DFT results

With LAK, we obtain for Al5NbTi6 (space group No. 10) (at p = 16 GPa) an electronic DOS in a window of about ±0.4 eV centered on the Fermi energy of 0.661 states/eV per atom.

Calculations on AuSrAs (space group No. 194) (lattice fixed to that of SrAuP) with vdW-DF3-opt2 yield a bulk modulus of 87 GPa.

Calculations on Ga2NiLu (space group No. 63) with LDA (remark: doubtful: the average over energy may be far from the value at the Fermi level itself, and can even change the other way) yield an electronic DOS in a window of about ±0.2 eV centered on the Fermi energy of 0.375 states/eV per atom.

With r²SCAN, we obtain for AuNa2K3O2Te (space group No. 115) (+2% (001) biaxial strain, out-of-plane dimension fixed) a mh* (harmonic average over directions) of 1.678 mₑ, a strain energy of 3.924 meV/atom and a direction-averaged in-plane stress σip (positive for tension) of 1.114 GPa.